First-principles data

We ran LDA on monoclinic SnThTl2S4 (space group P2/m) and found that its theoretical smallest direct gap is 1.260 eV.